Calculated properties

[r²SCAN+rVV10] TiTaNbMo3 intermetallic [Cmm2]: ΔHf = -0.08 eV/atom
[optB88-vdW] PtPbBiO6 [P312]: ΔHf = -1.01 eV/atom
[r²SCAN+rVV10] indium aluminum antimonide In4AlSb5 [I-4m2] (remark: doubtful: it includes the strain energy of another functional's geometry): ΔHf = -0.20 eV/atom
[PET-MAD-S 1.6 (machine-learned potential)] TiAl3-type TaPt3: ΔHf = -0.75 eV/atom